## Mn adatom on a free-standing 1H-TaS2 monolayer with a V_S2 column vacancy (top and bottom S of the same column missing), as-landed position, N_sheet = 46 with PBC
rev-vdW-DF2 results
electron work function at the surface on the atom's side: 5.63 eV

## an adlayer of CHC on Mo(110), 1.12 nm² cell
rev-vdW-DF2 results
work function for an areal density of 3.6 adsorbates per nm²: 4.49 eV
mean Bader charge per adsorbate at 3.6 per nm²: -1.31 e
work function for an areal density of 4.5 adsorbates per nm²: 4.43 eV
mean Bader charge per adsorbate at 4.5 per nm²: -1.27 e
work function for an areal density of 5.3 adsorbates per nm²: 4.37 eV
mean Bader charge per adsorbate at 5.3 per nm²: -1.24 e

## an adlayer of atomic B on Ni(111), 0.85 nm² cell
rev-vdW-DF2 results
remark: lies above a mixture of thinner and denser layers in rev-vdW-DF2
work function for an areal density of 16.5 adsorbates per nm²: 5.18 eV
mean Bader charge per adsorbate at 16.5 per nm²: -0.04 e
work function for an areal density of 18.9 adsorbates per nm²: 5.47 eV
mean Bader charge per adsorbate at 18.9 per nm²: -0.02 e

## F/ε-TaN(10-11) (atomic adlayer, N-terminated substrate), supercell area of 1.12 nm²
rev-vdW-DF2 results
remark: the surface itself rearranges
work function for an areal density of 14.3 adsorbates per nm²: 6.59 eV
mean Bader charge per adsorbate at 14.3 per nm²: -0.66 e

## W grown pseudomorphically on Nb(110), 1 monolayer
r2SCAN+rVV10 results
Φ: 4.84 eV
closest film–substrate contact to Nb, first film layer: 2.66 angstrom
average Bader charge of the first-layer atoms: -0.34 e
magnitude of the Hirshfeld spin moment per top-layer atom: 0.00 μ_B
ε_d − E_F (top layer): 0.44 eV

## SiH3-covered Si/Ti-terminated Ti5Si3(0001), supercell area of 1.44 nm²
rev-vdW-DF2 results
work function for an areal density of 4.2 adsorbates per nm²: 4.58 eV
mean Bader charge per adsorbate at 4.2 per nm²: -0.57 e
work function for an areal density of 5.6 adsorbates per nm²: 4.46 eV
mean Bader charge per adsorbate at 5.6 per nm²: -0.51 e

## initially bare TiN(100), after replacing 8.4 N per nm² by 3 F each, 0.71 nm² cell
rev-vdW-DF2//r2SCAN+rVV10 results
remark: a rebuilt layer, which a real surface needn't reach
Φ: 4.80 eV
ΔWF vs. unmodified surface: 1.62 eV

## O-covered Ru(10-10) at a coverage of 2.2 O atoms/nm², starting from the clean surface, 0.92 nm² supercell
r2SCAN+rVV10 results
remark: r2SCAN+rVV10's magnetism here may be an artefact; this method missed its lab check on level shifts
Φ: 5.14 eV
ΔWF vs. unmodified surface: 0.28 eV

## initially bare Cu(110), after adsorbing 11.2 Br per nm², 0.72 nm² cell
rev-vdW-DF2//r2SCAN+rVV10 results
remark: a rebuilt layer, which a real surface needn't reach; r2SCAN+rVV10 missed its lab check on level shifts
Φ: 5.97 eV
ΔWF vs. unmodified surface: 1.25 eV

## initially bare Pt(111), after adsorbing 15.0 Cl per nm², 0.80 nm² cell
RPBE//r2SCAN+rVV10 results
remark: a rebuilt layer, which a real surface needn't reach; r2SCAN+rVV10 missed its lab check on level shifts; r2SCAN+rVV10's magnetism here may be an artefact
Φ: 6.77 eV
ΔWF vs. unmodified surface: 1.27 eV

## adsorbed OH layer on the Si-terminated (210) surface of HfSi (lattice constants b < c < a), supercell area of 1.07 nm²
rev-vdW-DF2 results
work function for an areal density of 9.4 adsorbates per nm²: 4.02 eV
mean Bader charge per adsorbate at 9.4 per nm²: -0.68 e

## one Pb atom on free-standing monolayer 1H-NbS2 with one S vacancy in the upper face, where it lands from above, in a periodic sheet of 47 atoms
rev-vdW-DF2 results
electron work function at the surface on the atom's side: 5.74 eV

## Br-covered Ir(111) at a coverage of 3.9 Br atoms/nm², starting from the clean surface, 0.76 nm² supercell
r2SCAN+rVV10 results
remark: this method missed its lab check on level shifts
Φ: 4.68 eV
ΔWF vs. unmodified surface: -0.97 eV

## pseudomorphic Mo on Al(111), 2 monolayers
r2SCAN+rVV10 results
Φ: 4.73 eV
closest film–substrate contact to Al, first film layer: 2.75 angstrom
magnitude of the Hirshfeld spin moment per top-layer atom: 0.00 μ_B
ε_d − E_F (top layer): -0.03 eV

## an adlayer of PF3 on Al/Rh-terminated RhAl(110), 1.01 nm² cell
rev-vdW-DF2 results
remark: a forced packing, past saturation
work function for an areal density of 6.9 adsorbates per nm²: 5.19 eV
mean Bader charge per adsorbate at 6.9 per nm²: -0.07 e
work function for an areal density of 7.9 adsorbates per nm²: 5.09 eV
mean Bader charge per adsorbate at 7.9 per nm²: -0.19 e

## an adlayer of N(CH3)3 on Rh(111), 1.01 nm² cell
rev-vdW-DF2 results
remark: at best metastable in rev-vdW-DF2
work function for an areal density of 4.0 adsorbates per nm²: 2.79 eV
mean Bader charge per adsorbate at 4.0 per nm²: 0.04 e

## CH3O-covered Hf/N-terminated HfN(100), supercell area of 1.03 nm²
rev-vdW-DF2 results
remark: the surface itself rearranges; the program warned about an electronic state
work function for an areal density of 11.7 adsorbates per nm²: 3.01 eV
mean Bader charge per adsorbate at 11.7 per nm²: -0.62 e

## orthorhombic NiSi (nickel monosilicide) (#62), freestanding 1.5-nm-diameter nanowire oriented along the [100] direction, wire stoichiometry Ni38Si38, 76 atoms in the 1D unit cell
RPBE on rescaled r2SCAN geometries results
remark: this method missed its lab check on elements' work functions
work function Φ: 4.57 eV

## an adlayer of atomic Cl on Al-terminated Al3Ti(110), 1.4 nm² cell
rev-vdW-DF2 results
remark: the surface itself rearranges; at best metastable in rev-vdW-DF2; lies above a mixture of thinner and denser layers in rev-vdW-DF2
work function for an areal density of 7.1 adsorbates per nm²: 5.18 eV
mean Bader charge per adsorbate at 7.1 per nm²: -0.83 e

## Nb grown pseudomorphically on the clean TiN(100) surface, 3 ML film
r2SCAN+rVV10 results
Φ: 4.28 eV
closest film–substrate contact to N, first film layer: 2.14 angstrom
average Bader charge of the first-layer atoms: 0.27 e
magnitude of the Hirshfeld spin moment per top-layer atom: 0.00 μ_B
ε_d − E_F (top layer): 0.76 eV

## C6H6(ads) layer on hex-MoSi2(10-11) (Si-term.), supercell area of 1.07 nm²
rev-vdW-DF2 results
work function for an areal density of 1.9 adsorbates per nm²: 4.12 eV
mean Bader charge per adsorbate at 1.9 per nm²: -1.63 e

## an adlayer of CHC on Si-terminated MnP-type RhSi(011) (axes b < a < c), 1.58 nm² cell
rev-vdW-DF2 results
work function for an areal density of 8.8 adsorbates per nm²: 3.77 eV
mean Bader charge per adsorbate at 8.8 per nm²: -0.59 e
work function for an areal density of 10.1 adsorbates per nm²: 3.67 eV
mean Bader charge per adsorbate at 10.1 per nm²: -0.55 e

## O-covered Al(110) at a coverage of 1.1 O atoms/nm², starting from the clean surface, 0.90 nm² supercell
RPBE//r2SCAN+rVV10 results
remark: r2SCAN+rVV10 missed its lab check on level shifts
Φ: 3.96 eV
ΔWF vs. unmodified surface: -0.06 eV

## Al3Sc (Pm-3m), free-standing 0.61 nm thick (100) film, 3 atomic layers, both faces Al-terminated
r2SCAN results
remark: this method missed its lab check on elements' work functions
work function Φ: 4.55 eV

## adlayer of CO on the Si-terminated (10-12) surface of NbSi2, supercell area of 1.53 nm²
rev-vdW-DF2 results
work function for an areal density of 9.8 adsorbates per nm²: 5.49 eV
mean Bader charge per adsorbate at 9.8 per nm²: -0.86 e
work function for an areal density of 11.7 adsorbates per nm²: 5.61 eV
mean Bader charge per adsorbate at 11.7 per nm²: -0.54 e

## single Cr atom on freestanding graphene with a V3 defect, as-landed position, N_sheet = 69 with PBC
r2SCAN+rVV10 results
electron work function at the surface on the atom's side: 4.45 eV

## an adlayer of SiH on Si-terminated CoSi2(111), 1.12 nm² cell
rev-vdW-DF2 results
work function for an areal density of 8.1 adsorbates per nm²: 4.23 eV
mean Bader charge per adsorbate at 8.1 per nm²: 0.06 e
work function for an areal density of 9.0 adsorbates per nm²: 4.22 eV
mean Bader charge per adsorbate at 9.0 per nm²: 0.06 e
work function for an areal density of 9.9 adsorbates per nm²: 4.32 eV
mean Bader charge per adsorbate at 9.9 per nm²: 0.05 e

## Os grown pseudomorphically on Pd(111), 2 ML film
r2SCAN+rVV10 results
remark: the program warned about an electronic state; the slab's magnetism may be an artefact
Φ: 5.32 eV
closest film–substrate contact to Pd, first film layer: 2.71 angstrom
average Bader charge of the first-layer atoms: 0.15 e
magnitude of the Hirshfeld spin moment per top-layer atom: 0.01 μ_B
ε_d − E_F (top layer): -1.90 eV

## one Na atom on free-standing monolayer 1T-TiS2 with one S vacancy in the upper face, where it lands from above, in a periodic sheet of 47 atoms
r2SCAN+rVV10 results
electron work function at the surface on the atom's side: 4.62 eV

## pseudomorphic Rh on Zn(0001), 1 monolayer
r2SCAN+rVV10 results
Φ: 5.28 eV
closest film–substrate contact to Zn, first film layer: 2.56 angstrom
average Bader charge of the first-layer atoms: -0.22 e
magnitude of the Hirshfeld spin moment per top-layer atom: 0.00 μ_B
ε_d − E_F (top layer): -1.85 eV

## an adlayer of atomic N on Al-terminated D023-ZrAl3(110), 1.47 nm² cell
rev-vdW-DF2 results
work function for an areal density of 0.7 adsorbates per nm²: 4.22 eV
mean Bader charge per adsorbate at 0.7 per nm²: -2.15 e
work function for an areal density of 2.0 adsorbates per nm²: 4.17 eV
mean Bader charge per adsorbate at 2.0 per nm²: -2.15 e

## Os grown pseudomorphically on Hf(0001), 1 monolayer
r2SCAN+rVV10 results
remark: the slab's magnetism may be an artefact
Φ: 4.27 eV
closest film–substrate contact to Hf, first film layer: 2.57 angstrom
magnitude of the Hirshfeld spin moment per top-layer atom: 0.04 μ_B
ε_d − E_F (top layer): -0.92 eV